| Crystal | Symmetry | Method | Result | experiment |
|---|---|---|---|---|
| Al6La3O10Si6SrTh4 | R3m | r²SCAN | crystallographic density D_x 5.81 g cm⁻³; signed distance to the hull of all other phases (positive above) 60 meV atom⁻¹; cohesive energy per atom 6.11 eV per atom; DOS at the Fermi level 0.07 per eV per atom | - |
| AsIrMg | C2/m | r2SCAN+rVV10 | crystallographic density D_x 9.35 g cm⁻³; signed distance to the hull of all other phases (positive above) 178 meV atom⁻¹; cohesive energy per atom 4.53 eV per atom; DOS at the Fermi level 0.35 per eV per atom | - |
| α-Si2W | - | r²SCAN | crystallographic density D_x 9.90 g cm⁻³; cohesive energy per atom 6.08 eV per atom; DOS at the Fermi level 0.064 per eV per atom | density 9870 kg/m³ (C11b) |
| Cd2IP | P212121 | r²SCAN | crystallographic density D_x 4.75 g cm⁻³; signed distance to the hull of all other phases (positive above) 12 meV atom⁻¹; cohesive energy per atom 2.08 eV per atom | - |
| Cu2HgSnTe4 | I-4 | r2SCAN+rVV10 | crystallographic density D_x 6.69 g cm⁻³; signed distance to the hull of all other phases (positive above) 5 meV atom⁻¹; cohesive energy per atom 2.97 eV per atom; DOS at the Fermi level 0.04 per eV per atom | Cu2HgSnTe4 (tetragonal, I-42m): density 6.7539 g/cm³ (calculated from lattice parameters, X-ray diffraction) |
| Y3Th6N8 | P-31m | r²SCAN | crystallographic density D_x 9.97 g cm⁻³; signed distance to the hull of all other phases (positive above) 81 meV atom⁻¹; cohesive energy per atom 6.71 eV per atom; DOS at the Fermi level 0.40 per eV per atom | - |
| Cu6Te8TiW | F-43m | r²SCAN | crystallographic density D_x 6.50 g cm⁻³; signed distance to the hull of all other phases (positive above) -39 meV atom⁻¹; cohesive energy per atom 3.67 eV per atom | - |
| ZrO2-type O2Sn | Pbca | r²SCAN | crystallographic density D_x 7.28 g cm⁻³; signed distance to the hull of all other phases (positive above) 87 meV atom⁻¹; cohesive energy per atom 4.76 eV per atom | O2Sn (P42/mnm): cohesive energy 1381.1 kJ/mol (enthalpy of atomisation at 298.15 K); O2Sn (rutile, P42/mnm): density 6.994 g/cm³ |